r2SCAN with HSE06 band edges predicts that Si(111) covered by ScSi, with Er segregation (remark: this method failed its lab check; 4f levels left out) has an electron barrier of 0.40 eV and a hole barrier of 0.72 eV.
r2SCAN+rVV10 predicts that AlN(11−20) covered by Ti(0001) (remark: this method failed its lab check) has a work of separation of 2.93 J/m², a work of adhesion (at most twice the metal's surface energy) of 2.93 J/m² and a contact angle of 77 degrees.
r2SCAN meta-GGA gives a-ZrO2 with a crystalline Zr3MoN4 metal gate (remark: a learned potential made the glass) a work function of the parted electrode of 2.645 eV and a unrelaxed work of separation of 2.681 J/m².
r2SCAN with HSE06 band edges predicts that ZrFe2 on 4H-SiC(000-1) (remark: this method failed its lab check) has an electron barrier of 1.70 eV and a hole barrier of 1.43 eV.
r2SCAN+rVV10 with HSE06 band edges gives F-43m ZnSe(110) on I-42d ZnSnAs2(110) (remark: not checked against measurements) a valence offset (film less substrate) of -0.96 eV and a conduction offset (film less substrate) of 0.74 eV.
r2SCAN+rVV10 with HSE06 band edges predicts that P4/nmm NdOCl(001) on Fm-3m Li2Se(110) (remark: 4f levels left out) has a valence offset (film less substrate) of -1.91 eV and a conduction offset (film less substrate) of 0.35 eV.
r2SCAN meta-GGA gives palladium containing dissolved germanium at 650 kelvin a free energy of segregation to grain boundaries of -0.806 eV, a segregation energy at the deepest site of -1.181 eV and a volume added per dissolved atom of -1.146 Å³.
r2SCAN+rVV10 predicts that AgAlS2(101) (I-42d)/Ge(110) (Fd-3m) has a work of separation of 1.05 J/m², a shortest distance across of 2.33 Å and an interface dipole of 0.30 eV.
r2SCAN+rVV10 predicts that I-42d AgAlTe2(110) on P4/nmm BiOF(001) has a work of separation of 0.51 J/m², a shortest distance across of 1.72 Å and an interface dipole of 1.17 eV.
r2SCAN meta-GGA predicts that GaAs(001) covered by Pd5B2 has an interface energy of 0.65 J/m².
r2SCAN meta-GGA predicts that a-ZrO2 with a crystalline Nb3VN4 metal gate, interfacial oxygen 2 nm⁻² (remark: a learned potential made the glass) has a work function of the parted electrode of 4.514 eV and a unrelaxed work of separation of 3.094 J/m².
r2SCAN+rVV10 gives P63/mmc Zr2N2S(0001) on P-3m1 Hf2N2S(0001) a work of separation of 3.35 J/m², a shortest distance across of 2.17 Å and an interface dipole of -0.45 eV.
r2SCAN+rVV10 predicts that La(111) (Fm-3m)/AgScO2(01-12) (R-3m) (remark: this method failed a lab check: work of separation) has a work of separation of 2.89 J/m².
r2SCAN+rVV10 with HSE06 band edges gives LaSb(100) (Fm-3m) deposited on ScAlN2(010) (Pmc21) [wurtzite (10-10)] (remark: this method failed a lab check: a barrier's change between two metals on one substrate) an electron barrier of 2.11 eV and a hole barrier of 2.10 eV.
r2SCAN meta-GGA gives Ti5Si3(0001)/Si0.5Ge0.5(111) interface with Ga substituted for Ge or Si (1.88×10¹⁴ per cm²) (remark: another sort of site lies lower; an idealized interface; this method failed its lab check) a shift of the electron barrier (doped less clean) of 0.07 eV.
r2SCAN+rVV10 gives a bilayer with WSTe on top of HfNBr a binding energy of 15.89 meV/Å², a spacing of 3.699 Å and an interface dipole of 0.072 eV.
r2SCAN+rVV10 with HSE06 band edges gives Li(110) (Im-3m) deposited on CaF2(111) (Fm-3m) (remark: this method failed a lab check: a barrier's change between two metals on one substrate) an electron barrier of 1.47 eV and a hole barrier of 8.02 eV.
dielectric-dependent PBE0 predicts that a-Mg0.5Ta0.5O1.27N0.32 on a 4H-SiC substrate (remark: a learned potential made the glass) has a calculated insulator gap of 4.863 eV.
r2SCAN with HSE06 band edges predicts that GaN(10-10) covered by Zr3Cu4Si2 (remark: this method failed its lab check) has an electron barrier of 0.81 eV and a hole barrier of 2.34 eV.
r2SCAN+rVV10 gives Cd(0001) (P63/mmc)/HfO2(100) (Pca21) a shortest distance across of 2.47 Å and an interface dipole of 0.03 eV.
r2SCAN+rVV10 gives 2L-SbAsO4 (remark: this method failed a lab check: normal stiffness) a normal stiffness of 101.6 GPa/nm.
r2SCAN+rVV10 with HSE06 band edges gives the MgS(100) (Fm-3m)/Bi2Al4O9(001) (Pbam) heterointerface a valence offset (film less substrate) of 1.04 eV and a conduction offset (film less substrate) of 1.01 eV.
r2SCAN+rVV10 gives I4/mmm Pt2Si(100) on Fm-3m LaMg3(100) a work of separation of 3.09 J/m², a shortest distance across of 2.57 Å and a contact potential of 1.96 eV.
r2SCAN+rVV10 gives Nb2O5(111) covered by Nb(110) a spacing of 1.17 Å.
r2SCAN+rVV10 gives Ta2O5(110) covered by Ag(111) (remark: this method failed a lab check: a work of adhesion's change between two substrates) a work of separation of 0.79 J/m², a work of adhesion (at most twice the metal's surface energy) of 0.79 J/m² and a contact angle of 111 degrees.
r2SCAN+rVV10 with HSE06 band edges predicts that the Si2N2O(110) (Cmc21)/InSe(0001) (P-6m2) heterointerface has a valence offset (film less substrate) of -0.85 eV and a conduction offset (film less substrate) of 4.69 eV.
r2SCAN meta-GGA predicts that a-ZrO2 with a largely disordered LuNi metal gate, interfacial oxygen 7 nm⁻² (remark: a learned potential made the glass; this method failed its lab check) has an effective work function of 3.490 eV.
a dielectric-dependent hybrid+SOC predicts that β-Al0.75In0.5Ga0.75O3/β-AlGa0.5In0.5O3 grown on β-Ga2O3(001) (remark: this method failed a lab check: barrier for holes) has a hole barrier from the first layer into the second of 0.077 eV.
r2SCAN+rVV10 gives WN(10-10) (P-6m2)/AlP(110) (F-43m) a shortest distance across of 1.84 Å and an interface dipole of 0.50 eV.
a dielectric-dependent hybrid+SOC gives β-Al0.25In0.25Ga1.5O3/β-Ga1.75Al0.25O3 grown on β-Al0.25In0.25Ga1.5O3(001) an electron barrier from the first layer into the second of 0.156 eV, a calculated first layer's gap of 4.929 eV and a calculated second layer's gap of 5.055 eV.
r2SCAN+rVV10 with HSE06 band edges gives PdTe2(0001) (P-3m1) deposited on LaAlO3(0001) (R-3c) (remark: this method failed a lab check: a barrier's change between two metals on one substrate) an electron barrier of 2.55 eV and a hole barrier of 2.69 eV.
r2SCAN+rVV10 predicts that P-6m2 WC(10-11) on R3c BiFeO3(11-20) has a shortest distance across of 1.96 Å.